Task: estimate the HSE result for AuPtAg2Ba [I4mm].
Answer: lowest zone-center optical phonon frequency (negative if imaginary) 62.10 cm-1

Q: What does PET-MAD-S 1.6 (machine-learned potential) give for La2Rh [R-3m] (-1.6% biaxial strain in the (0001) plane)?
A: The lowest zone-center optical phonon frequency (negative if imaginary) is 71.68 cm-1.

Q: What does r²SCAN give for TiCo2In [Fm-3m] (remark: doubtful)?
A: The lowest zone-center optical phonon frequency (negative if imaginary) is 200.6 cm-1.

Q: What does MACE-MPA-0+D3(BJ) (machine-learned potential) give for SOCl2 [P21/m] (at a pressure of 4 GPa)?
A: The lowest zone-center optical phonon frequency (negative if imaginary) is 68.41 cm-1.